Q: What does r²SCAN give for LaAu₃Zn₂ (Cmcm, No. 63)?
A: The plasma frequency is 3.68 eV, the rms Fermi velocity is 5.32 ×10⁵ m/s, the resistivity times mean free path is 22.0 ×10⁻¹⁶ Ω m², the lowest plasma frequency is 3.44 eV, the highest plasma frequency is 3.94 eV and the resistivity times mean free path along best axis is 19.9 ×10⁻¹⁶ Ω m².

Q: What does r²SCAN give for SrPd₄Ag₈ (I4/mmm, No. 139)?
A: The nearest neighbours (Pd–Ag) is 2.72 Å, the nearest neighbours (Ag–Ag) is 2.82 Å and the nearest neighbours (Sr–Ag) is 3.26 Å.